Simulation summary

tetragonal MgNiO2 [#123], neutral missing O atom, O-rich chemical potentials | r2SCAN+U | E_form 5.26 eV
tetragonal NiPt2V [#139], neutral missing Ni atom, Ni-rich chemical potentials | DFT (r2SCAN) | E_form 1.02 eV
La8LuSc7SbAsSe12S8Br2 [P1], neutral Sc vacancy, Sc-rich | DFT (r2SCAN) | E_form 3.99 eV
orthorhombic AlHf3LiNiPd2Sn2 [#44], neutral missing Ni atom, Ni-rich chemical potentials | DFT (r2SCAN) | E_form 2.89 eV
orthorhombic Cu3MnRb6S8Se4Ta2 [#70], neutral missing Cu atom, Cu-rich chemical potentials | DFT (r2SCAN) | E_form 1.46 eV
monoclinic FN5Y6 [#12], neutral missing N atom, N-rich chemical potentials | DFT (r2SCAN) | E_form 4.59 eV
monoclinic Ba12BiO32V7 [#8], neutral missing O atom, O-rich chemical potentials | DFT (r2SCAN) | E_form 0.36 eV
rhombohedral GeSbTe3 [#160], neutral missing Sb atom, Sb-rich chemical potentials | r2SCAN+rVV10 | E_form 1.42 eV
tetragonal HfMgMnO4 [#91], neutral missing O atom, O-rich chemical potentials | r2SCAN+U | E_form 6.68 eV
rhombohedral MgO6Pb2Te [#146], neutral missing O atom, O-rich chemical potentials | DFT (r2SCAN) | E_form 2.69 eV
trigonal Ni2O12Th7 [#164], neutral missing O atom, O-rich chemical potentials | DFT (r2SCAN) | E_form 6.04 eV
YHf6Pt7Ge7 [R3], neutral Hf vacancy, Hf-rich | DFT (r2SCAN) | E_form 4.67 eV
triclinic O16SnZr7 [#2], neutral missing O atom, O-rich chemical potentials | DFT (r2SCAN) | E_form 4.46 eV
Gd25Rh53 [P-3m1], neutral Rh vacancy, Rh-rich | DFT (r2SCAN) | E_form 1.13 eV
hexagonal GeN2Sc3 [#194], neutral missing N atom, N-rich chemical potentials | DFT (r2SCAN) | E_form 5.02 eV
monoclinic Cs8PbSn3Te12 [#5], neutral missing Te atom, Te-rich chemical potentials | HSE06+D3 | E_form 0.62 eV
tetragonal Ag2Ca5Sb [#140], neutral missing Sb atom, Sb-rich chemical potentials | r2SCAN+rVV10 | E_form 3.40 eV
tetragonal Al4FeOs [#141], neutral missing Fe atom, Fe-rich chemical potentials | DFT (r2SCAN) | E_form 1.63 eV
tetragonal GeO6Zr2 [#88], neutral missing O atom, O-rich chemical potentials | DFT (r2SCAN) | E_form 4.30 eV
triclinic As11Bi5O23 [#1], neutral missing Bi atom, Bi-rich chemical potentials | DFT (r2SCAN) | E_form 1.27 eV
orthorhombic Au3CuTa8 [#47], neutral missing Cu atom, Cu-rich chemical potentials | DFT (r2SCAN) | E_form 1.60 eV
tetragonal O32PtTi15 [#115], neutral missing O atom, O-rich chemical potentials | DFT (r2SCAN) | E_form 2.27 eV
rhombohedral Li2O6TeZr [#146], neutral missing O atom, O-rich chemical potentials | DFT (r2SCAN) | E_form 3.12 eV
tetragonal CsN2Nb [#122], neutral missing N atom, N-rich chemical potentials | DFT (r2SCAN) | E_form 3.71 eV
Ba3GaN3 [C2/m], neutral N vacancy, N-rich | DFT (r2SCAN) | E_form 1.71 eV
Rb2CoWTe2O12 [C2/m], neutral O vacancy, O-rich | r2SCAN+U | E_form 1.10 eV
orthorhombic AsInMgTe [#31], neutral missing Te atom, Te-rich chemical potentials | r2SCAN+rVV10 | E_form 3.22 eV
tetragonal zinc cyanamide [#122], neutral missing Zn atom, Zn-rich chemical potentials | DFT (r2SCAN) | E_form 4.83 eV
monoclinic N14O8Si15 [#7], neutral missing N atom, N-rich chemical potentials | DFT (r2SCAN) | E_form 4.93 eV
triclinic BaK12S25SbY13 [#1], neutral missing S atom, S-rich chemical potentials | DFT (r2SCAN) | E_form 5.19 eV
monoclinic H2OZn [#4], neutral missing Zn atom, Zn-rich chemical potentials | r2SCAN+rVV10 | E_form 1.05 eV
BaLaAgTe3 [Cmcm], neutral Te vacancy, Te-rich | r2SCAN+rVV10 | E_form 3.22 eV